According to PBEsol, the point defect Pd<sub>Ru</sub> in Al5 Ru1 (space group I4/mcm, #140) (sublattice concentration 1/8) has a ΔE<sub>sub</sub> of -0.4 eV.
According to HSE06+D3(BJ), the point defect S<sub>Mo</sub><sup>×</sup> (next to 4 S and 2 Se) in Mo1 S2 Se2 V1 (space group Pm, #6) (24-atom host supercell) has a N(E) within ~0.4 eV of E<sub>F</sub> of 0.166 states/eV per atom, a DOS spin polarization near E<sub>F</sub> of -3.15 %, a total spin magnetic moment of the cell of 4.032 Bohr magnetons and a maximum atom-resolved spin moment of 1.167 Bohr magnetons.
According to r2SCAN, the (311) facet of Cu3Au-type Pt<sub>3</sub>In (3.6 Å thick layer) has a mean nearest-neighbour (NN) spacing of 2.651 Å, a vertical distance between the film's topmost and bottommost nuclei of 4.667 Å and a shortest interatomic contact of 2.605 Å.
At the PBEsol level, Mo7 Nb9 (space group Pm-3m, #221) shows a N(E) within ~0.4 eV of E<sub>F</sub> of 0.743 states/eV per atom.